1. TiSi2C3 (P3m1): PBEsol (remark: doubtful) εs 16.8
2. HfZr2Au (P4/mmm, no. 123): PBEsol density of states within about 0.2 eV of the Fermi energy 0.767 states/eV per atom, ⟨vF⟩ 2.660 10⁵ m/s, Hill-averaged shear modulus GH 50.42 GPa, polycrystalline Young's modulus (Hill) 133.3 GPa, single-crystal elastic constant C11 196.2 GPa, single-crystal elastic constant C12 66.24 GPa
3. ordered FrTlI0.5Br1.5 (Pm, no. 6): PBEsol electron effective mass m* 0.40 m_e
4. BaSr3Sb2O (I4mm, no. 107): PBEsol hole conductivity effective mass (directional harmonic mean) 0.219 m_e, Hill-averaged shear modulus GH 25.91 GPa, polycrystalline Young's modulus (Hill) 64.06 GPa, single-crystal elastic constant C11 84.61 GPa, single-crystal elastic constant C12 24.80 GPa, single-crystal elastic constant C13 22.56 GPa
5. ordered NbSe1.75S0.25 (P3m1, no. 156): rVV10 average volume per atom 22.4 Å³/atom
6. CaHfO3 (Cmcm, no. 63): HSE06 a-axis lattice constant 3.152 Å, cell length b 10.40 Å, unit-cell parameter c 7.625 Å, crystallographic density Dx 7.087 g/cm³, mean nearest-neighbour distance 2.131 Å
7. BaAgGa3 (I4mm, no. 107), +2.4% (001) biaxial strain: r2SCAN+D3(BJ) mean biaxial stress (tension positive) 1.685 GPa
8. RbLi2BiBr3Cl3 (P1, no. 1), +0.5% (100) biaxial strain: r2SCAN+D3(BJ) calculated minimum direct energy gap 4.074 eV